compound, theory, C-H distance in the transition state (breaking bond) [Å], H-O distance in the transition state (forming bond) [Å], magnitude of the transition state's imaginary frequency (rigid slab) [cm-1], net Bader charge on the adsorbate in the transition state [e], zero-point correction to the forward barrier [eV]
CHCCCHCHO* + O* → CHCCCHCO* + OH* step on the (100) surface of Ir, rev-vdW-DF2, 1.41, 1.21, 1398, -1.39, -0.15